First-principles data

Q: What does r2SCAN meta-GGA give for aluminum-site silicon in sapphire (Al2O3) (total magnetic moment 1 μB for q = -2 and 0 μB for q = -3) (remark: one vibration describes it poorly; one charge would lose its carrier to a band; such values missed their lab check)?
A: The Huang–Rhys factor S for relaxation in charge state -2 from the geometry of charge state -3 is 57, the effective vibrational quantum ħΩ at charge -2 along the generalized coordinate Q between charge states -2 and -3 is 42 meV, the effective vibrational quantum ħΩ at charge -3 along the generalized coordinate Q between charge states -2 and -3 is 38 meV and the PL band width W(0 K) for hole capture by the -3 state is 0.61 eV.